First-principles data

Task: estimate the MACE-MPA-0 (machine-learned potential) result for ZrV2C2 (R-3m) (remark: without LO-TO splitting).
Answer: maximum zone-center phonon frequency (no LO-TO splitting) 502 cm⁻¹

Q: What does MACE-MPA-0 (machine-learned potential) give for Cd4 S1 Se2 Te1 (R3m, No. 160) (remark: without LO-TO splitting)?
A: The maximum zone-center phonon frequency (no LO-TO splitting) is 247 cm⁻¹.